SrCa4O5 (space group R-3m), (10-110) facet, on: cation / r²SCAN (remark: with the H2O split) / H2O adsorption energy (ΔE_ads) at a cationic metal or metalloid center -1.49 eV
AgHg2InSe4 (space group I-42m) / r2SCAN+rVV10 / crystal density 6.89 g/cm³ / formation energy with respect to competing phases 13 meV per atom / cohesive energy E_c 2.63 eV atom⁻¹
Hf2Mo3Si4 (space group P41212) / r²SCAN / E_f -0.68 eV atom⁻¹
Zr2Ta3Si4 (space group Pnma) / r²SCAN / E_f -0.85 eV atom⁻¹
Pr3TaO4I6 (space group P63/m) / r2SCAN+rVV10 / E_f -2.42 eV atom⁻¹
ZrCuGe (space group Pnma), (210) surface / RPBE (remark: on (210), next to Cu and Zr) / RPBE activation energy for H2 dissociation from the gas phase 0.278 eV / activation barrier E_a for H2(ads) dissociation calculated with the RPBE functional 0.47 eV / RPBE energy of the H2 dissociation transition state relative to the gas-phase molecule and clean surface 0.28 eV / dissociative chemisorption energy of H2 with fragments on neighbouring sites at the RPBE level -0.54 eV
Nb3SnC (space group Cmcm), (010) surface / r²SCAN / specific surface energy 1.79 J/m²
TiVSe4 (space group P2/m) / r2SCAN+rVV10 / exfoliation energy per unit area 22.5 meV/Å² / exfoliation energy excluding the vdW contribution 5.21 meV/Å²
LaNiAg (space group Pnma), (210) surface, no spin / r²SCAN / work function 3.14 eV
Y3TlN (space group Pm-3m), (210) facet / r²SCAN / specific surface energy 1.45 J/m²
wurtzite-derived Mg2PN3 / r2SCAN+rVV10 / crystal density 3.14 g/cm³ / formation energy with respect to competing phases -247 meV per atom / cohesive energy E_c 4.77 eV atom⁻¹
Ga3O3N (space group R-3m), (10-10) facet / r²SCAN / ionization potential 7.01 eV
ScHf5N4 (space group C2/m), (401) facet / r²SCAN / work function 3.49 eV
Sr3Ga2O6 (space group R-3c), (01-12) facet / r²SCAN (remark: may be polar) / specific surface energy 1.24 J/m²
CoSn (space group P6/mmm) / r²SCAN / energy cost of the most favourable interchange of two atoms of different species 3.48 eV
Sr2AgHg (space group Amm2) / r2SCAN+rVV10 / elastic shear modulus 13 GPa / elastic modulus (E) 34 GPa
BaGaAlS4 (space group P4/nbm), (100) facet / r2SCAN+rVV10 / specific surface energy 0.39 J/m²
Zn2Mo3O8 (space group P63mc), Cr_{Mo} / r2SCAN, against HSE06's band edges / donor energy level below the bottom of the conduction band 1.72 eV / acceptor CTL w.r.t. VBM 1.89 eV / energy separation between the deepest defect level and the nearest band edge 1.20 eV / defect emission peak energy 1.10 eV / classical barrier for nonradiative carrier capture 0.48 eV
Bi2O2S (space group Pnnm), S_{i} / the study of a defect (r2SCAN, against HSE06's band edges) / defect formation energy at mid-gap under the most favorable growth conditions 1.63 eV / formation energy of the interstitial with the Fermi level at midgap, referenced to the pure element 1.11 eV
MgSbS2Cl (space group C2/m) / r2SCAN+rVV10 / elastic shear modulus 26 GPa / elastic modulus (E) 65 GPa
Sr15Cu8CoO24 (space group C2) / r2SCAN+U / E_f -2.26 eV atom⁻¹
NbPdTe5 (space group Pnma) / r2SCAN+rVV10 / E_f -0.41 eV atom⁻¹
Ti5Rh6Cu (space group Immm) / r²SCAN / net magnetization 0.00 μ_B/atom
rhombohedral PrZnPO / HSE (remark: 4f levels left out) / theoretical energy gap 1.98 eV